[DFT-r2SCAN] monoclinic ZrZnGa [C2/m]: crystallographic density Dx = 7.349 g/cc, mean distance to the closest neighbouring atom = 2.591 Å, unit-cell edge length a = 9.874 Å, length of lattice vector b = 4.171 Å, unit-cell parameter c = 6.575 Å, conventional unit-cell parameter β = 130.9 deg
[DFT-r2SCAN] rhombohedral B₄AlP₃As₂ [R3m]: crystallographic density Dx = 3.678 g/cc, mean distance to the closest neighbouring atom = 2.040 Å, unit-cell edge length a = 3.396 Å, unit-cell parameter c = 42.43 Å, mean bond length between the B site and its 4 nearest neighbours = 2.056 Å
[DFT-r2SCAN] tetragonal YTa₂Ru₃ [P4/mmm]: crystallographic density Dx = 12.11 g/cc, mean distance to the closest neighbouring atom = 2.731 Å, unit-cell edge length a = 3.153 Å, unit-cell parameter c = 10.40 Å, mean bond length between the Y site and its 12 nearest neighbours = 3.116 Å
[DFT-r2SCAN] SrCu2 [I41/amd]: crystallographic density Dx = 5.402 g/cc, mean distance to the closest neighbouring atom = 2.698 Å, unit-cell edge length a = 4.250 Å, unit-cell parameter c = 14.62 Å, mean bond length between the Cu site and its 3 nearest neighbours = 2.445 Å
[DFT-HSE06] monoclinic AgCuGa₂S₂Te₂ [C2]: crystallographic density Dx = 5.336 g/cc, mean distance to the closest neighbouring atom = 2.440 Å, unit-cell edge length a = 8.266 Å, length of lattice vector b = 11.30 Å, unit-cell parameter c = 5.785 Å, conventional unit-cell parameter β = 133.5 deg
[r2SCAN+D3(BJ)] CrCuSi2Te6 [R3]: crystallographic density Dx = 5.780 g/cc, mean distance to the closest neighbouring atom = 2.520 Å, unit-cell edge length a = 6.779 Å, unit-cell parameter c = 20.30 Å, mean separation ⟨d⟩ between chromium and its 6 closest neighbors = 2.756 Å, mean separation ⟨d⟩ between copper and its 6 closest neighbors = 2.758 Å
[DFT-PBEsol] monoclinic In₆P₃Sb₂As [C2/m]: crystallographic density Dx = 6.614 g/cc, mean distance to the closest neighbouring atom = 2.768 Å, unit-cell edge length a = 6.828 Å, length of lattice vector b = 11.85 Å, unit-cell parameter c = 7.200 Å, conventional unit-cell parameter β = 108.5 deg
[DFT-r2SCAN] cubic Cs₂AgAlCl₆ [Fm-3m]: crystallographic density Dx = 3.800 g/cc, mean distance to the closest neighbouring atom = 2.648 Å, unit-cell edge length a = 10.23 Å, mean bond length between the Ag site and its 6 nearest neighbours = 2.765 Å
[DFT-r2SCAN] trigonal Hf₂W₃VC₆ [P3m1]: crystallographic density Dx = 13.28 g/cc, mean distance to the closest neighbouring atom = 2.182 Å, unit-cell edge length a = 3.124 Å, unit-cell parameter c = 15.26 Å, mean bond length between the W site and its 6 nearest neighbours = 2.192 Å
[DFT-PBEsol] CuAu-ordered AlGaN2 [P-4m2]: crystallographic density Dx = 4.744 g/cc, mean distance to the closest neighbouring atom = 1.908 Å, unit-cell edge length a = 3.142 Å, unit-cell parameter c = 4.423 Å, mean bond length between the Ga site and its 4 nearest neighbours = 1.948 Å
[DFT-r2SCAN] hexagonal RuPd₅ [P-62m] (remark: doubtful: two programs disagree under PBEsol): crystallographic density Dx = 11.94 g/cc, mean distance to the closest neighbouring atom = 2.713 Å, unit-cell edge length a = 4.747 Å, mean bond length between the Ru site and its 12 nearest neighbours = 2.740 Å
[DFT-r2SCAN] orthorhombic Hg₅S₂Se₃ [Imm2]: crystallographic density Dx = 7.710 g/cc, mean distance to the closest neighbouring atom = 2.592 Å, unit-cell edge length a = 4.298 Å, length of lattice vector b = 21.51 Å, unit-cell parameter c = 6.077 Å, mean bond length between the Hg site and its 4 nearest neighbours = 2.634 Å